First-principles data

When I2 Pb3 S2 (space group C2/m) is calculated with HISS, the me* is 0.42 m₀. We ran PBEsol on Ge1 N4 Sn1 Zn2 (space group I-4) and found that its me* is 0.09 m₀. We ran r2SCAN+D3(BJ)-ATM on As2 In7 P5 (space group R3m) and found that its me* is 0.06 m₀. We ran r2SCAN+D4 on Bi1 Br3 Cl3 Li2 Rb1 (space group P1) and found that its me* is 1.07 m₀.